Simulation summary

Ge3 O8 Sn5 (P4mm), +2.4% biaxial strain in the (001) plane | LAK | hole effective mass (harmonic mean over directions): 3.515 m_e
Co7 Fe2 Pt3 (C2/m) | PBEsol | DOS within ~0.4 eV of EF: 1.073 states/eV per atom | spin polarization P close to the Fermi level: -48.06 % | Hill shear modulus: 112.1 GPa | VRH-averaged elastic modulus E: 290.2 GPa | largest local magnetic moment (spin contribution): 2.762 μB | ν_VRH: 0.294
Al1 F6 W1 (Fm-3m) | PBEsol | DOS within ~0.2 eV of EF: 1.756 states/eV per atom
N4 Nb1 Ti2 Zr1 (R3m) | TPSS | computed energy band gap: 0.00 eV
Ag1 Cd2 Pt3 (P4/mmm), on the lattice of Pt3AgZn2 | PBEsol | DOS within ~0.2 eV of EF: 0.291 states/eV per atom
Ag1 Cu2 F8 Sc1 (I-4), +3.6% biaxial strain in the (001) plane, other dimensions held | SCAN+rVV10 | magnetic moment per atom: 0.17 Bohr magnetons per atom
Hf1 Ni2 Ru4 Zn1 (Amm2), -1.5% biaxial strain in the (001) plane | r2SCAN | DOS within ~0.2 eV of EF: 0.874 states/eV per atom | strain energy per atom: 6.309 meV/atom | mean in-plane normal stress in the tension-positive convention: -5.039 GPa
In3 Ni4 Ti1 (I4/mmm) | BEEF-vdW | formation energy per atom: -0.21 eV/atom